Computed values

When Zn13CrO14 (P1) is calculated with PBEsol, the density is 5.63 g/cc, the energy above the convex hull of competing phases is 72 meV/atom and the N(E_F) is 0.13 per eV per atom.
When PaZrBi (I4/mmm) is calculated with PBEsol, the density is 11.45 g/cc, the energy above the convex hull of competing phases is 219 meV/atom and the N(E_F) is 1.63 per eV per atom.
When CdGeAs2 (chalcopyrite, I-42d) is measured, the density is 5.6 g/cm³ (pycnometric). When CdGeAs2 (Pmc21) is calculated with r²SCAN, the density is 5.48 g/cc, the energy above the convex hull of competing phases is 43 meV/atom, the atomisation energy per atom is 2.78 eV/atom and the N(E_F) is 0.03 per eV per atom.
We ran r²SCAN on V2WCo3GaGe2 (Imm2, orthorhombic) and found that its density is 8.94 g/cc, its energy above the convex hull of competing phases is 61 meV/atom and its atomisation energy per atom is 4.91 eV/atom.
We ran r2SCAN+rVV10 on Y3N2F2 (R-3m, rhombohedral) and found that its density is 5.63 g/cc, its energy above the convex hull of competing phases is 15 meV/atom, its atomisation energy per atom is 6.36 eV/atom and its N(E_F) is 0.14 per eV per atom.
We ran r²SCAN on BiIn2O3F3 (P-1, triclinic) and found that its density is 7.40 g/cc, its energy above the convex hull of competing phases is 38 meV/atom and its atomisation energy per atom is 4.18 eV/atom.
When NaLi5MgTe4 (Pmmn, orthorhombic) is calculated with optB86b-vdW, the density is 3.36 g/cc and the energy above the convex hull of competing phases is 48 meV/atom.
When Pd12Cu3Sb4 (I-43d, cubic) is calculated with r²SCAN, the density is 10.82 g/cc, the energy above the convex hull of competing phases is 79 meV/atom, the atomisation energy per atom is 4.03 eV/atom and the N(E_F) is 0.44 per eV per atom.